First-principles data

monoclinic dicopper antimonide in C2/m / r²SCAN+rVV10 / reflectance (450 nm): 60 % / reflectance (550 nm): 64 % / reflectance (633 nm): 68 % / reflectance (650 nm): 68 %